First-principles data

At the GFN1-xTB (tight binding) level, ordered Si0.5Ge0.375Sn0.125 (P3m1) shows a mean density of states in a window of roughly ±0.4 eV centred on EF of 0.098 states/eV per atom. According to DFT-PBE, ordered GaP0.2As0.8 (R3m) has a bulk modulus K of 64 GPa. According to DFT-r2SCAN, neutral V(Pt) (next to 12 Pt) in Au1 Pt7 (Fm-3m) (Au-rich limit, 32-atom supercell) has a defect formation enthalpy ΔHf of 1.20 eV. At the WC level, NiCu2 (Immm) shows a V/N of 10.9 Å^3/atom. At the DFT-PBEsol level, Ag1 Li1 Nb1 O6 Ta1 (R3) shows a Hill shear modulus of 53.71 GPa, a polycrystalline Young's modulus (Hill) of 140.2 GPa, a second-order elastic constant C11 of 195.8 GPa, a second-order elastic constant C12 of 73.41 GPa, a second-order elastic constant C13 of 80.68 GPa and a second-order elastic constant C33 of 217.8 GPa. At the PET-OMat-S (machine-learned potential) level, neutral Sc(Al) in ordered Sc0.5Al0.5N (P3m1) (36-atom cell, μi = μi(pure element)) shows a defect formation enthalpy ΔHf of -0.97 eV. According to HSE06@PBE, a 2D sheet of ordered SnS0.5Se1.5 (Pm) (1-layer slab) has a theoretical band gap Eg of 1.42 eV. At the DFT (LDA) level, neutral Al(Ga) in ordered Ga0.5Al1.5O3 (R3) (40-atom cell, μi = μi(pure element)) (remark: doubtful: it includes the strain energy of another functional's geometry) shows a defect formation enthalpy ΔHf of -2.95 eV. At the DFT-PBE level, Pt1 Si1 Ti1 (010) (Pnma) (t_film = 9.5 Å) shows a mean NN distance of 2.470 Å, a height difference between the highest and lowest nuclei in the film of 8.011 Å and a shortest interatomic distance of 2.355 Å. At the MACE-MPA-0 (machine-learned potential) level, C(N) in B1 In1 N1 Sb1 (R3m) (1 out of 7) shows an energy of substitution of 1.37 eV. At the PBE+D3(BJ) level, BiSb3Se2Te4 (Cm) shows a theoretical HOMO-LUMO gap of 0.094 eV. According to HSE06@PBE, ordered In0.8Ga0.2P (100) (Imm2) (t_film = 4.1 Å) has a theoretical direct band gap of 2.378 eV. In experiments on bulk In0.8Ga0.2P (alloy, F-43m), the band gap is 1.54 eV (single crystal, 300 K, direct, absorption).